MgBe3Ge4S8Cl8 in Cc by r²SCAN -> density 2.45 g/cm³, decomposition energy (negative if stable) 19 meV per atom, cohesive energy 3.68 eV per atom
Zr6RuOs2 in I4/mmm by revTPSS -> density 10.12 g/cm³, density of states at the Fermi level 0.98 per eV per atom
Cu4MgTa3O12 in R3 by r2SCAN+U -> density 7.78 g/cm³, decomposition energy (negative if stable) 75 meV per atom
NaScTi7O16 in Pmm2 by B3LYP -> density 2.97 g/cm³, decomposition energy (negative if stable) 75 meV per atom
Rh3Sn2Si in P-62m by r²SCAN -> density 8.67 g/cm³, decomposition energy (negative if stable) 143 meV per atom, cohesive energy 5.07 eV per atom, density of states at the Fermi level 0.27 per eV per atom
Hf3TlN in Cmcm by r²SCAN -> density 14.01 g/cm³, decomposition energy (negative if stable) -8 meV per atom, cohesive energy 6.04 eV per atom, density of states at the Fermi level 0.41 per eV per atom
K2Pd3PtSe6 in P-3m1 by r2SCAN+rVV10 -> density 5.91 g/cm³, decomposition energy (negative if stable) 7 meV per atom, cohesive energy 3.81 eV per atom
Y2PtO5 in C2/m by PBEsol -> density 7.00 g/cm³, decomposition energy (negative if stable) 78 meV per atom
InSn3Sb in Imm2 by r2SCAN+rVV10 -> density 5.63 g/cm³, decomposition energy (negative if stable) 19 meV per atom, cohesive energy 3.19 eV per atom, density of states at the Fermi level 0.00 per eV per atom
LaAcBe2O5 in Cc by r²SCAN -> density 7.21 g/cm³, decomposition energy (negative if stable) 10 meV per atom, cohesive energy 6.59 eV per atom
Tl4RaSe7 in Cmm2, NSP calculation by r2SCAN+rVV10 -> density 7.24 g/cm³, cohesive energy 3.06 eV per atom
ScSi3C3 in C2/m by r²SCAN -> density 3.24 g/cm³, decomposition energy (negative if stable) 165 meV per atom, cohesive energy 6.10 eV per atom, density of states at the Fermi level 0.06 per eV per atom